Calculated properties

crystal & symmetry & theory & remark & result & measured \\
\hline
ErCoO$_3$ perovskite & - & r2SCAN+U & 4f levels left out & rate of change of the band gap with pressure 5.5 meV/GPa; calculated bandgap volume deformation potential α$_V$ -1.25 eV; calculated slope of the minimum direct gap vs. ln(V/V$_0$) -0.69 eV; bulk modulus of elasticity 229 GPa & - \\
K2SrNb6Cl18 & R-3 & r2SCAN & - & rate of change of the band gap with pressure -4.5 meV/GPa; calculated bandgap volume deformation potential α$_V$ 0.11 eV; calculated slope of the minimum direct gap vs. ln(V/V$_0$) -0.07 eV; bulk modulus of elasticity 23.7 GPa & - \\
TiVO4 & Cmmm & r2SCAN+U & - & rate of change of the band gap with pressure -1.3 meV/GPa; calculated bandgap volume deformation potential α$_V$ 0.32 eV; calculated slope of the minimum direct gap vs. ln(V/V$_0$) 0.19 eV; logarithmic volume derivative of the magnetic moment 0.55; bulk modulus of elasticity 248 GPa & - \\
BaNi4O8 & R-3m & r2SCAN+U & - & rate of change of the band gap with pressure -12.9 meV/GPa; calculated bandgap volume deformation potential α$_V$ 1.21 eV; calculated slope of the minimum direct gap vs. ln(V/V$_0$) 1.33 eV; logarithmic volume derivative of the magnetic moment -0.15; bulk modulus of elasticity 94.0 GPa & - \\
BaAgInF$_6$ & P312 & r2SCAN & - & rate of change of the band gap with pressure -22.0 meV/GPa; calculated bandgap volume deformation potential α$_V$ 1.05 eV; calculated slope of the minimum direct gap vs. ln(V/V$_0$) 0.87 eV; bulk modulus of elasticity 47.7 GPa & - \\
Li$_3$MnO$_4$ & Pmn2$_1$ & r2SCAN+U & - & rate of change of the band gap with pressure -8.8 meV/GPa; calculated bandgap volume deformation potential α$_V$ 0.62 eV; calculated slope of the minimum direct gap vs. ln(V/V$_0$) 0.48 eV; logarithmic volume derivative of the magnetic moment 0.11; bulk modulus of elasticity 70.4 GPa & - \\
OsGa$_3$ & P4$_2$/mnm & r2SCAN & - & rate of change of the band gap with pressure -10.2 meV/GPa; calculated bandgap volume deformation potential α$_V$ 1.38 eV; calculated slope of the minimum direct gap vs. ln(V/V$_0$) -0.33 eV; bulk modulus of elasticity 135 GPa & - \\
NaB$_3$H$_8$ & Pmn2$_1$ & r2SCAN+rVV10 & - & rate of change of the band gap with pressure -37.2 meV/GPa; calculated bandgap volume deformation potential α$_V$ 0.69 eV; calculated slope of the minimum direct gap vs. ln(V/V$_0$) 0.89 eV; bulk modulus of elasticity 18.4 GPa & - \\
ordered ZnTe$_{0.5}$Se$_{0.5}$ & Cm & r2SCAN+rVV10 & - & rate of change of the band gap with pressure 67.1 meV/GPa; calculated bandgap volume deformation potential α$_V$ -3.97 eV; calculated slope of the minimum direct gap vs. ln(V/V$_0$) -3.97 eV; bulk modulus of elasticity 59.2 GPa & ZnTe0.5Se0.5 (alloy, F-43m): pressure slope of the gap = 76 meV/GPa \\
Mg$_2$CdSe$_3$ & Cc & r2SCAN+rVV10 & - & rate of change of the band gap with pressure 73.0 meV/GPa; calculated bandgap volume deformation potential α$_V$ -3.77 eV; calculated slope of the minimum direct gap vs. ln(V/V$_0$) -3.77 eV; bulk modulus of elasticity 51.7 GPa & - \\
WO$_3$ & R$\bar{3}$c & r2SCAN & - & rate of change of the band gap with pressure 138 meV/GPa; calculated bandgap volume deformation potential α$_V$ -6.27 eV; calculated slope of the minimum direct gap vs. ln(V/V$_0$) -6.27 eV; bulk modulus of elasticity 45.5 GPa & WO3 (P21/c): bulk modulus = 27 GPa \\
MnSiF$_6$ & R$\bar{3}$ & r2SCAN+U & - & rate of change of the band gap with pressure 28.6 meV/GPa; calculated bandgap volume deformation potential α$_V$ -0.67 eV; calculated slope of the minimum direct gap vs. ln(V/V$_0$) -0.71 eV; logarithmic volume derivative of the magnetic moment 0.00; bulk modulus of elasticity 23.3 GPa & - \\
InS & P6$_3$/mmc & r2SCAN+rVV10 & - & rate of change of the band gap with pressure -68.7 meV/GPa; calculated bandgap volume deformation potential α$_V$ 1.80 eV; calculated slope of the minimum direct gap vs. ln(V/V$_0$) 1.80 eV; bulk modulus of elasticity 26.2 GPa & - \\
CaIn$_2$F$_8$ & C2/m & r2SCAN & - & rate of change of the band gap with pressure 55.6 meV/GPa; calculated bandgap volume deformation potential α$_V$ -5.91 eV; calculated slope of the minimum direct gap vs. ln(V/V$_0$) -5.67 eV; bulk modulus of elasticity 106 GPa & - \\
Sr5Nb4O15 & P-3c1 & r2SCAN & - & rate of change of the band gap with pressure 12.1 meV/GPa; calculated bandgap volume deformation potential α$_V$ -1.57 eV; calculated slope of the minimum direct gap vs. ln(V/V$_0$) -1.54 eV; bulk modulus of elasticity 130 GPa & - \\
C$_{15}$H$_{17}$NO$_3$ & P2$_1$ & r2SCAN+rVV10 & - & rate of change of the band gap with pressure -45.5 meV/GPa; calculated bandgap volume deformation potential α$_V$ 0.49 eV; calculated slope of the minimum direct gap vs. ln(V/V$_0$) 0.30 eV; bulk modulus of elasticity 10.7 GPa & - \\
Mn2NbO3(PO4) & Cm & r2SCAN+U & - & rate of change of the band gap with pressure -35.0 meV/GPa; calculated bandgap volume deformation potential α$_V$ 3.76 eV; calculated slope of the minimum direct gap vs. ln(V/V$_0$) 3.35 eV; logarithmic volume derivative of the magnetic moment 0.05; bulk modulus of elasticity 107 GPa & - \\
Ti$_3$SnO$_7$ & P2$_1$/m & r2SCAN & - & rate of change of the band gap with pressure -13.4 meV/GPa; calculated bandgap volume deformation potential α$_V$ 2.08 eV; calculated slope of the minimum direct gap vs. ln(V/V$_0$) 2.75 eV; bulk modulus of elasticity 155 GPa & - \\
FeAl$_2$S$_4$ & I$\bar{4}$2m & r2SCAN & - & rate of change of the band gap with pressure -5.8 meV/GPa; calculated bandgap volume deformation potential α$_V$ 0.28 eV; calculated slope of the minimum direct gap vs. ln(V/V$_0$) 0.31 eV; logarithmic volume derivative of the magnetic moment 0.06; bulk modulus of elasticity 49.1 GPa & - \\
Ba$_2$ErCl$_7$ & P2$_1$/c & r2SCAN+rVV10 & 4f levels left out & rate of change of the band gap with pressure -2.5 meV/GPa; calculated bandgap volume deformation potential α$_V$ 0.09 eV; calculated slope of the minimum direct gap vs. ln(V/V$_0$) 0.02 eV; bulk modulus of elasticity 36.6 GPa & - \\
Ba2YNbO6 & Fm-3m & r2SCAN & - & rate of change of the band gap with pressure 16.4 meV/GPa; calculated bandgap volume deformation potential α$_V$ -2.43 eV; calculated slope of the minimum direct gap vs. ln(V/V$_0$) -2.41 eV; bulk modulus of elasticity 148 GPa & - \\
Ba$_4$FeTa$_{10}$O$_{30}$ & Imm2 & r2SCAN+U & - & rate of change of the band gap with pressure -7.7 meV/GPa; calculated bandgap volume deformation potential α$_V$ 1.31 eV; logarithmic volume derivative of the magnetic moment -0.03; bulk modulus of elasticity 169 GPa & - \\
BaTiV$_2$O$_8$ & C2/m & r2SCAN & - & rate of change of the band gap with pressure 41.3 meV/GPa; calculated bandgap volume deformation potential α$_V$ -1.80 eV; calculated slope of the minimum direct gap vs. ln(V/V$_0$) -2.30 eV; bulk modulus of elasticity 43.7 GPa & - \\
C$_9$H$_6$S$_2$ & P$\bar{1}$ & r2SCAN+rVV10 & - & rate of change of the band gap with pressure -103 meV/GPa; calculated bandgap volume deformation potential α$_V$ 1.23 eV; calculated slope of the minimum direct gap vs. ln(V/V$_0$) 1.23 eV; bulk modulus of elasticity 11.9 GPa & - \\